compound, case, functional, d_min(N_ads-Co_surf) [Å]
NH3 adsorbed on the clean Co(0001) surface, "molecular adsorbate, areal density 1.19 nm⁻²", RPBE, 2.15